Simulation summary

According to r²SCAN, monoclinic La5Au2 (C2/c) has a total magnetic moment per atom of 0.00 Bohr magnetons per atom.